DFT results

An O atom (bonded to 2 In, 1 Ga and 1 Zn; to 1 In, 1 Ga and 1 Zn without the defect; 2.65 Å from the defect) at an O vacancy holding one H (charge -1; as H on metal; the missing O was bonded to 1 In, 1 Ga and 2 Zn; nearest metals Ga at 1.2 Å, Ga at 1.7 Å, Ga at 2.8 Å, Zn at 3.0 Å and In at 3.3 Å) in amorphous InGaZnO4 (cooled at 3 K/ps) was studied in LAK on r²SCAN geometries (remark: such values missed their lab check; a learned potential made the glass; it may ionize in a larger cell; metals trap two of the electrons, and in HSE06 such forms are almost never as stable as charge +1), where its ¹⁷O C_Q equals -2.70 MHz.